DFT results

* NbFeB<sub>2</sub> [Pnma]: r²SCAN formation energy -0.59 eV/atom
* NiPd<sub>2</sub>Ag [P4/mmm]: r²SCAN (remark: the magnetic order is undecided) magnetic moment 0.00 μB/atom